First-principles data

| formula | space group | system | method | remark | result |
|---|---|---|---|---|---|
| Mo | Im-3m | cleavage through a sheet of interstitial F in the (100) plane, 2.52 F per nm² or 1 per 4 primitive cells of the plane, neutral cell, cut between atomic planes 1.58 Å apart, with F in the crystal before cleaving | DFT (r2SCAN) | r2SCAN probably overstates the clean faces' magnetism | Bader charge on F -0.82 e; shortest F-Mo interatomic distance 2.023 Å; length increase ΔL perpendicular to the sheet 0.22 Å |
| gaseous ScEt3 | - | name: triethylscandium | ωB97M-V//ωB97X-D3(BJ) | - | ΔE for cation relaxation from the neutral equilibrium structure -0.75 eV |
| wurtzite gallium nitride | No. 186 | calcium–boron defect pair (Ca_Ga–B_Ga), charge 0, spin 1/2, about Cs symmetry, nucleus: Ga with 4 N at 1.92 to 2.02 Å, 5.25 Å from the atom with the most spin, mean of 2 alike | hybrid DFT (HSE06) | - | e²qQ/h for ⁶⁹Ga 18.2 MHz; EFG asymmetry (V_xx − V_yy)/V_zz 0.30; Voronoi spin population of the atom 0.000 electrons |
| a free-standing (001) film of 6 cation layers cut from tetragonal (P42/nmc) ZrO2 | - | indexed on a 3.6 × 3.6 × 5.2 Å cell, with 2 HCl taken up on each face per 26 Å² cell | r²SCAN+rVV10 | not checked against measurements; the bare film is only metastable | reaction energy per HCl taken up by the bare film (negative if exothermic) -1.482 eV |
| bare Co(0001) | - | ordered monolayer of the alcohol C12H26O (R-OH → RO* + ½ H2, R = dodecyl), 5.44 molecules per nm², 2 per cell | BEEF-vdW on rev-vdW-DF2 geometries | this kind of calculation missed its lab check; such changes were mostly too negative | change in work function after coating (Δφ) -1.93 eV |
| a-Al2O3 surface at a coverage of 7.2 OH/nm² | - | band of the bend of OH bonded to two Al (the 2nd highest in wavenumber of 4 such; one mode per cell) at the reacting site after the step O-H* + HfCl4 → O-HfCl3* + HCl, slab model with a cell area of 1.1 nm² | r²SCAN+rVV10 | such values missed their lab check in r2SCAN+rVV10; one small patch, and a learned potential made the glass; other bonds also changed, which the equation doesn't show; the product may have lower forms | harmonic vibrational frequency 1116 1/cm; harmonic wavenumber after deuteration (H → D) 823 1/cm |
| amorphous Ga-Zn-O with Ga:Zn = 2:1 | - | Ga atom (neighbours O at 1.81, 1.83, 1.89 and 1.92 Å; nearest metal Ga at 2.72 Å; 3.09 Å from the defect) at interstitial H (charge +1; as a hydroxyl; nearest metals Zn at 2.3 Å, Ga at 2.4 Å, Zn at 2.8 Å, Ga at 3.0 Å and Ga at 3.1 Å) | DFT (r2SCAN) | such values missed their lab check; a learned potential made the glass | nuclear quadrupole coupling constant C_Q of ⁷¹Ga -24.2 MHz; electric-field-gradient (EFG) asymmetry η 0.67 |
| Ge at the W Σ3 (112) symmetric tilt GB with [1-10] tilt axis (bcc) | - | on the most open W site of the GB, 1 solute/0.74 nm² | DFT (r2SCAN) | this method missed its lab check | segregation energy relative to a substitutional site in bulk W (negative = favorable segregation) -0.11 eV |